CdZn$_{3}$S$_{3}$Se (Amm2, no. 38) by Stillinger-Weber (force field) => polycrystalline shear modulus in the Voigt-Reuss-Hill approximation 36.43 GPa, Hill-averaged Young's modulus 94.96 GPa, Voigt-Reuss-Hill Poisson ratio ν$_{VRH}$ 0.303, v$_{L}$ (polycrystal) 5.294 km s⁻¹, isotropic aggregate V$_{S}$ 2.813 km s⁻¹, Debye temperature from elastic constants 335.0 K
MoTiB$_{4}$ (Pmmm, no. 47) by MACE-MPA-0 (machine-learned potential) => polycrystalline shear modulus in the Voigt-Reuss-Hill approximation 233.3 GPa, Hill-averaged Young's modulus 552.6 GPa
ordered Ga$_{0.5}$In$_{0.5}$Sb (P3m1, no. 156) by PET-OMAD-S (machine-learned potential) => polycrystalline shear modulus in the Voigt-Reuss-Hill approximation 21.39 GPa, Hill-averaged Young's modulus 55.24 GPa, single-crystal elastic constant C11 72.61 GPa, single-crystal elastic constant C12 32.24 GPa, single-crystal elastic constant C13 24.51 GPa, single-crystal elastic constant C33 89.49 GPa
Ni$_{3}$Pt$_{3}$Fe$_{2}$ (P$\bar{4}$m2, no. 115) by EAM (force field) => polycrystalline shear modulus in the Voigt-Reuss-Hill approximation 53.05 GPa, Hill-averaged Young's modulus 145.9 GPa, single-crystal elastic constant C11 229.9 GPa, single-crystal elastic constant C12 178.4 GPa, single-crystal elastic constant C13 177.4 GPa, single-crystal elastic constant C33 230.1 GPa
ordered Cd$_{0.5}$Hg$_{0.5}$S (P$\bar{4}$m2, no. 115) by PET-OMat-S (machine-learned potential) => polycrystalline shear modulus in the Voigt-Reuss-Hill approximation 17.11 GPa, Hill-averaged Young's modulus 46.16 GPa, single-crystal elastic constant C11 79.92 GPa, single-crystal elastic constant C12 28.48 GPa, single-crystal elastic constant C13 44.59 GPa, single-crystal elastic constant C33 63.36 GPa
wurtzite magnesium oxide (P6$_{3}$mc, no. 186) by PET-MAD-S 1.6 (machine-learned potential) => polycrystalline shear modulus in the Voigt-Reuss-Hill approximation 44.00 GPa, Hill-averaged Young's modulus 117.0 GPa, single-crystal elastic constant C11 196.3 GPa, single-crystal elastic constant C12 100.8 GPa, single-crystal elastic constant C13 97.53 GPa, single-crystal elastic constant C33 109.9 GPa [lab value: MgO (periclase, Fm-3m): shear modulus 129.4 GPa (298 K, Voigt-Reuss-Hill average); MgO (phase not stated): Young's modulus 310 GPa (single crystal, 298 K, whisker, along whisker axis)]
Ga$_{3}$As$_{2}$Sb (I$\bar{4}$m2, no. 119) by LDA => polycrystalline shear modulus in the Voigt-Reuss-Hill approximation 40.22 GPa, Hill-averaged Young's modulus 100.2 GPa, single-crystal elastic constant C11 126.2 GPa, single-crystal elastic constant C12 24.89 GPa, single-crystal elastic constant C13 46.69 GPa, single-crystal elastic constant C33 102.6 GPa
GaAs (P63/mmc) by PET-OMat-S (machine-learned potential) => polycrystalline shear modulus in the Voigt-Reuss-Hill approximation 11.59 GPa, Hill-averaged Young's modulus 33.05 GPa, E − E$_{ZB}$ 332.2 meV/atom, Voigt-Reuss-Hill Poisson ratio ν$_{VRH}$ 0.425, v$_{L}$ (polycrystal) 3.826 km s⁻¹, isotropic aggregate V$_{S}$ 1.379 km s⁻¹ [lab value: GaAs (F-43m): shear modulus 47 GPa (polycrystal, 298 K), Young's modulus 119 GPa (single crystal), longitudinal speed of sound 5.24 km/s, transverse speed of sound 3.35 km/s (300 K); GaAs (sphalerite, F-43m): Poisson's ratio 0.29]
Sn$_{2}$Ag$_{3}$Pd$_{3}$ (Pmm2, no. 25) by SevenNet-l3i5 (machine-learned potential) => polycrystalline shear modulus in the Voigt-Reuss-Hill approximation 24.13 GPa, Hill-averaged Young's modulus 67.61 GPa, Voigt-Reuss-Hill Poisson ratio ν$_{VRH}$ 0.401, v$_{L}$ (polycrystal) 3.760 km s⁻¹, isotropic aggregate V$_{S}$ 1.528 km s⁻¹, Debye temperature from elastic constants 197.7 K
lithium arsenide (Li$_{3}$As) (P6$_{3}$/mmc, no. 194), using the Li$_{3}$P cell parameters by PET-OMat-S (machine-learned potential) => polycrystalline shear modulus in the Voigt-Reuss-Hill approximation 38.98 GPa, Hill-averaged Young's modulus 92.64 GPa, single-crystal elastic constant C11 121.0 GPa, single-crystal elastic constant C12 28.21 GPa, single-crystal elastic constant C13 5.35 GPa, single-crystal elastic constant C33 126.9 GPa
Ta$_{5}$O$_{12}$ (C2, no. 5) by CHGNet 0.3.0 (machine-learned potential) (remark: doubtful: it relaxed to a cell whose proportions differ from the given one's by over 8%) => polycrystalline shear modulus in the Voigt-Reuss-Hill approximation 18.69 GPa, Hill-averaged Young's modulus 47.54 GPa, Voigt-Reuss-Hill Poisson ratio ν$_{VRH}$ 0.272, v$_{L}$ (polycrystal) 3.021 km s⁻¹, isotropic aggregate V$_{S}$ 1.691 km s⁻¹, Debye temperature from elastic constants 220.6 K
ordered In$_{0.2}$Ga$_{0.8}$Sb (I$\bar{4}$m2, no. 119) by PET-OMAD-S+D3(BJ) (machine-learned potential) => polycrystalline shear modulus in the Voigt-Reuss-Hill approximation 23.93 GPa, Hill-averaged Young's modulus 62.18 GPa, single-crystal elastic constant C11 88.94 GPa, single-crystal elastic constant C12 23.95 GPa, single-crystal elastic constant C13 41.60 GPa, single-crystal elastic constant C33 72.41 GPa
GaAlPSb (Pmm2) by GGA-PBEsol => polycrystalline shear modulus in the Voigt-Reuss-Hill approximation 37.15 GPa, Hill-averaged Young's modulus 93.82 GPa
cubic lutetium pyrogermanate by GGA-PBEsol => polycrystalline shear modulus in the Voigt-Reuss-Hill approximation 123.6 GPa, Hill-averaged Young's modulus 310.9 GPa, single-crystal elastic constant C11 397.9 GPa, single-crystal elastic constant C12 121.8 GPa, single-crystal elastic constant C44 114.8 GPa
cubic lead titanate by GGA-PBEsol => polycrystalline shear modulus in the Voigt-Reuss-Hill approximation 98.77 GPa, Hill-averaged Young's modulus 252.6 GPa, single-crystal elastic constant C11 318.1 GPa, single-crystal elastic constant C12 126.0 GPa, single-crystal elastic constant C44 100.6 GPa [lab value: C11 234 GPa (cubic paraelectric, 783 K), C44 62 GPa (cubic paraelectric, 783 K); PbTiO3 (P4mm): Young's modulus 81 GPa (298 K)]
Sr2GaSbO6 (P4/mmm), on the lattice of Ba2GaSbO6 by r²SCAN => polycrystalline shear modulus in the Voigt-Reuss-Hill approximation 82.66 GPa, Hill-averaged Young's modulus 199.6 GPa, single-crystal elastic constant C11 244.6 GPa, single-crystal elastic constant C12 67.48 GPa, single-crystal elastic constant C13 63.76 GPa